AsTeCl (space group Pnma), (103) surface by r2SCAN+rVV10 → specific surface energy 0.32 J/m2
Fe6 P2 Si1(112̄1) surface (space group P6̄) by r²SCAN → specific surface energy 1.33 J/m2
indium vanadate(112) surface (space group Pnc2) by r²SCAN (remark: may be polar) → specific surface energy 1.11 J/m2
Cs2PbZnO4 (space group I-4), (100) surface by r²SCAN → specific surface energy 0.42 J/m2
Ag1 Mo1 Na1 O4(031) surface (space group Imma) by r²SCAN (remark: may be polar) → specific surface energy 0.53 J/m2
As1 Ca1 Fe1 O5(120) surface (space group P2₁2₁2₁) by r2SCAN+U → specific surface energy 0.83 J/m2
Ag6 K1 La1 O12 Sc3 Ta1(112̄0) surface (space group P312) by r²SCAN → specific surface energy 0.68 J/m2
B3 Cs1 F12 Mg1(011̄5) surface (space group R3̄) by r²SCAN → specific surface energy 0.24 J/m2
Ba1 Cl2 F7(100) surface (space group P1) by r²SCAN → specific surface energy 0.21 J/m2
As3 Au1(312) surface (space group I4̄2d) by r2SCAN+rVV10 → specific surface energy 0.48 J/m2
Ge1 Hg1 Sb2(211) surface (space group I4̄2d) by r2SCAN+rVV10 → specific surface energy 0.52 J/m2
beta-berlinite (aluminium phosphate), (101̄1) surface plane by r²SCAN → specific surface energy 1.30 J/m2
Fe3Rh (space group Fm-3m), (100) surface by r²SCAN → specific surface energy 2.65 J/m2
Hf2 Ti5(101̄7) surface (space group R3̄m) by r²SCAN → specific surface energy 1.86 J/m2
VCrCo2Si2 (space group Pmn21), (011) surface by r²SCAN → specific surface energy 2.40 J/m2
K3SiTe3 (space group C2/m), (010) surface by r²SCAN (remark: may be polar) → specific surface energy 0.41 J/m2
Zr2TiO6 (space group P-1), (-213) surface by r²SCAN → specific surface energy 0.91 J/m2
Ca5 P3(0001) surface (space group P6₃/mcm) by r2SCAN+rVV10 → specific surface energy 0.77 J/m2
MnFe2O4 (space group R-3), (14-50) surface by r2SCAN+U (remark: may be polar) → specific surface energy 1.04 J/m2
HfTi2C3 (space group Immm), (010) surface by r²SCAN → specific surface energy 1.76 J/m2
H1 Mg2 Ni2(221) surface (space group Cmce), treated as non-magnetic by r²SCAN → specific surface energy 1.18 J/m2
N6 W1 Zr3(111) surface (space group Ia3̄) by r²SCAN → specific surface energy 1.19 J/m2
Al1 Cr7 O12(101̄2) surface (space group P3) by r2SCAN+U → specific surface energy 1.74 J/m2
K5 Te12 Ti6(001) surface (space group Cm) by r2SCAN+rVV10 → specific surface energy 0.35 J/m2